Q: What does r²SCAN+rVV10 give for Pt (100) [Fm-3m] on NdCuS2 (011) [P21/c]?
A: The shortest distance across is 2.27 Å and the interface dipole is 1.17 eV.

Task: estimate the r²SCAN+rVV10 result for Ccce AuSn4(110) on C2/m HgCdO2(100).
Answer: shortest distance across 2.16 Å and interface dipole -0.177 eV